optB88-vdW predicts that neutral Mg(Hf) in MgZnHfO₄ (Imma, No. 74) (simulation box of 28 atoms) (remark: doubtful: the moment doesn't fit the electron count, so bands are partly filled on this k-mesh) has a net spin moment of the cell of 1.704 μB and a largest spin moment on one atom of 0.259 μB.